Calculated properties

At the harmonic transition-state theory on RPBE//rev-vdW-DF2 level, the reaction Pt(CH3)3(Cp)* → Pt(CH2)(CH3)2(Cp)* + H* on Si-terminated PtSi(011) (axes b < a < c) precovered with 3.8 N(CH3)2 per nm² (1.58 nm² cell) (remark: may be too fast, as any rise to the separated fragments isn't counted; the reactant is unbound in this method, so this means little) shows a 200 °C forward rate constant, log10(k/s⁻¹) of -8.9, a 300 °C forward rate constant, log10(k/s⁻¹) of -5.2 and a 400 °C forward rate constant, log10(k/s⁻¹) of -2.6. According to harmonic transition-state theory on rev-vdW-DF2, the surface reaction CH3CH(CH3)OH* → CH3CH(CH2)OH* + H* over Ru(0001) in the presence of 2.5 adsorbed acac groups per nm² (1.59 nm² cell, acac: acetylacetonate) (remark: this method missed its lab check on clean surfaces' barriers; may be too fast, as any rise to the separated fragments isn't counted) has a 200 °C forward rate constant, log10(k/s⁻¹) of 4.0, a 300 °C forward rate constant, log10(k/s⁻¹) of 5.5 and a 400 °C forward rate constant, log10(k/s⁻¹) of 6.5.